Na3Sb(AsF6)2F6 [P312]; DFT-r2SCAN; hydrostatic piezoelectric coefficient 0.0 pC/N; largest piezoelectric shear coefficient 21.2 pC/N; largest coupling of a shear thickness vibration 6.0 %
LaBiSb2O8 [C2]; DFT-r2SCAN; hydrostatic piezoelectric coefficient 4.9 pC/N; least principal strain coefficient in a field along the polar axis -1.8 pC/N; largest piezoelectric shear coefficient 30.4 pC/N; largest coupling of a shear thickness vibration 15.9 %
Na2HPO4 [Pmn21]; DFT-r2SCAN; hydrostatic piezoelectric coefficient 3.7 pC/N; least principal strain coefficient in a field along the polar axis -3.6 pC/N; largest piezoelectric shear coefficient 12.9 pC/N; largest coupling of a shear thickness vibration 6.4 %
LuCuS2 [P3m1]; DFT-r2SCAN; hydrostatic piezoelectric coefficient 1.2 pC/N; least principal strain coefficient in a field along the polar axis 0.4 pC/N; largest piezoelectric shear coefficient 8.2 pC/N; largest coupling of a shear thickness vibration 1.7 %
Na5H(OH)4 [C2]; DFT-r2SCAN; hydrostatic piezoelectric coefficient 0.2 pC/N; least principal strain coefficient in a field along the polar axis -11.7 pC/N; largest piezoelectric shear coefficient 27.7 pC/N; largest coupling of a shear thickness vibration 8.7 %
LiCaYN2 [P3m1]; r2SCAN+rVV10; hydrostatic piezoelectric coefficient 0.9 pC/N; least principal strain coefficient in a field along the polar axis -1.4 pC/N; largest piezoelectric shear coefficient 27.1 pC/N; largest coupling of a shear thickness vibration 12.5 %
Ba(OH)Cl [P63mc]; r2SCAN+rVV10; hydrostatic piezoelectric coefficient 0.2 pC/N; least principal strain coefficient in a field along the polar axis -1.7 pC/N; largest piezoelectric shear coefficient 31.5 pC/N
BaNdO(BO3) [P-62m]; DFT-r2SCAN; hydrostatic piezoelectric coefficient 0.0 pC/N; largest piezoelectric shear coefficient 15.8 pC/N; largest coupling of a shear thickness vibration 7.0 %
Li2SiO3 [Cmc21]; DFT-r2SCAN; hydrostatic piezoelectric coefficient 2.4 pC/N; least principal strain coefficient in a field along the polar axis -4.3 pC/N; largest piezoelectric shear coefficient 11.5 pC/N; largest coupling of a shear thickness vibration 10.5 %
Mg3TeO6 [R3]; DFT-r2SCAN; hydrostatic piezoelectric coefficient 1.1 pC/N; least principal strain coefficient in a field along the polar axis -0.5 pC/N; largest piezoelectric shear coefficient 3.7 pC/N; largest coupling of a shear thickness vibration 1.4 %
Na2MgSiS4 [Pc]; DFT-r2SCAN; hydrostatic piezoelectric coefficient 12.6 pC/N; largest piezoelectric shear coefficient 56.1 pC/N; largest coupling of a shear thickness vibration 25.0 %
PbB2O3F2 [P31m]; DFT-r2SCAN; hydrostatic piezoelectric coefficient 23.0 pC/N; least principal strain coefficient in a field along the polar axis 3.7 pC/N; largest piezoelectric shear coefficient 18.6 pC/N; largest coupling of a shear thickness vibration 10.3 %
Bi2ScAlO6 [R3]; DFT-r2SCAN; hydrostatic piezoelectric coefficient 32.1 pC/N; least principal strain coefficient in a field along the polar axis 6.3 pC/N; largest piezoelectric shear coefficient 121.9 pC/N; largest coupling of a shear thickness vibration 44.3 %
PbZrO3 [R3c]; DFT-r2SCAN; hydrostatic piezoelectric coefficient 48.4 pC/N; least principal strain coefficient in a field along the polar axis 11.3 pC/N; largest piezoelectric shear coefficient 105.7 pC/N; largest coupling of a shear thickness vibration 41.0 %
Li2CdGeO4 [Pmn21]; DFT-r2SCAN; hydrostatic piezoelectric coefficient 0.7 pC/N; least principal strain coefficient in a field along the polar axis -5.6 pC/N; largest piezoelectric shear coefficient 16.7 pC/N; largest coupling of a shear thickness vibration 14.6 %
Rb2Ca2Si3O9 [Pc]; DFT-r2SCAN; hydrostatic piezoelectric coefficient 2.0 pC/N; largest piezoelectric shear coefficient 10.7 pC/N; largest coupling of a shear thickness vibration 3.9 %
LiZn2Cl5 [P21]; r2SCAN+rVV10; hydrostatic piezoelectric coefficient 0.5 pC/N; least principal strain coefficient in a field along the polar axis -10.3 pC/N; largest piezoelectric shear coefficient 22.7 pC/N; largest coupling of a shear thickness vibration 8.5 %
Ba3SrN2F2 [Cm]; DFT-r2SCAN; hydrostatic piezoelectric coefficient 5.0 pC/N; largest piezoelectric shear coefficient 110.9 pC/N; largest coupling of a shear thickness vibration 27.1 %
Na2MgGeS4 [Pc]; r2SCAN+rVV10; hydrostatic piezoelectric coefficient 30.0 pC/N; largest piezoelectric shear coefficient 38.9 pC/N; largest coupling of a shear thickness vibration 21.5 %
CaMgN2H2 [P3m1]; DFT-r2SCAN; hydrostatic piezoelectric coefficient 2.6 pC/N; least principal strain coefficient in a field along the polar axis -0.7 pC/N; largest piezoelectric shear coefficient 155.0 pC/N; largest coupling of a shear thickness vibration 58.8 %
PbF2 [P63mc]; DFT-r2SCAN; hydrostatic piezoelectric coefficient 33.0 pC/N; least principal strain coefficient in a field along the polar axis 3.8 pC/N; largest piezoelectric shear coefficient 129.9 pC/N; largest coupling of a shear thickness vibration 39.9 %
Ba4OBr3Cl3 [P63mc]; r2SCAN+rVV10; hydrostatic piezoelectric coefficient 8.9 pC/N; least principal strain coefficient in a field along the polar axis -7.7 pC/N; largest piezoelectric shear coefficient 26.3 pC/N; largest coupling of a shear thickness vibration 8.3 %
TiPN3 [Cc]; DFT-r2SCAN; hydrostatic piezoelectric coefficient 4.9 pC/N; largest piezoelectric shear coefficient 10.5 pC/N; largest coupling of a shear thickness vibration 4.3 %
RaSrMg2S4 [Cm]; r2SCAN+rVV10; hydrostatic piezoelectric coefficient 1.8 pC/N; largest piezoelectric shear coefficient 40.7 pC/N; largest coupling of a shear thickness vibration 8.0 %